Simulation summary

the HfZrNbN3(100) surface (P21/m, No. 11) (slab thickness = 5.6 Å) was studied in PBE, where its surface energy σ equals 2.40 J/m2. The (10-10) surface of Mg5Au (R32) (7.7 Å film) was studied in r2SCAN (remark: doubtful: it includes the strain energy of another functional's geometry), where its surface energy σ equals 0.72 J/m2. Within PBE, the Pt2GeSi(100) surface (Pmn21, No. 31) (slab thickness = 3.6 Å) (remark: doubtful: it includes the strain energy of another functional's geometry) is found to have a surface energy σ of 0.81 J/m2. Within MEAM (force field), the (111) surface of Rh (Fm-3m) (6.5 Å film) is found to have a surface energy σ of 2.60 J/m2. Within PBEsol, the CsKH2F4(100) surface (I422, No. 97) (slab thickness = 8.9 Å) (remark: doubtful: the cells may differ in a second way, such as a distortion that only some of them made, so their differences needn't come from the stated change) is found to have a surface energy σ of 0.12 J/m2. the D019 Mg3Sn(0001) surface (slab thickness = 10.3 Å) was studied in r2SCAN+SOC (remark: doubtful: it includes the strain energy of another functional's geometry), where its surface energy σ equals 0.52 J/m2. the In5GaP6(10-10) surface (P31m, No. 157) (slab thickness = 12.5 Å) was studied in PBE, where its surface energy σ equals 0.54 J/m2. the WMo2N3(11-20) surface (P-6m2, No. 187) (slab thickness = 8.5 Å) was studied in PET-MAD-S 1.6 (machine-learned potential), where its surface energy σ equals 2.09 J/m2. the Sn2GeSeTe2(11-20) surface (P3m1, No. 156) (slab thickness = 6.5 Å) was studied in PET-OMAD-S (machine-learned potential), where its surface energy σ equals 0.47 J/m2. Within PBE, the HfMoP2(010) surface (Imm2, No. 44) (slab thickness = 6.8 Å) is found to have a surface energy σ of 2.02 J/m2. Within r2SCAN, the In5P3As2(11-20) surface (R3m, No. 160) (slab thickness = 8.6 Å) (remark: doubtful: it includes the strain energy of another functional's geometry) is found to have a surface energy σ of 0.63 J/m2. The (100) surface of monoclinic GaAlO3 (C2/m) (17.7 Å film) was studied in PET-OMat-S+D3(BJ) (machine-learned potential), where its surface energy σ equals 0.72 J/m2.